BeHgS2 (space group R3m) was studied in MACE-MPA-0 (machine-learned potential), where its K_0 equals 62 GPa.
Within PBEsol, In3GaPSb3 (space group Pmm2) (under biaxial strain of +1.5% in the (001) plane) (remark: without LO-TO splitting) is found to have a highest phonon wavenumber at q = 0 (without LO–TO splitting) of 269 1/cm.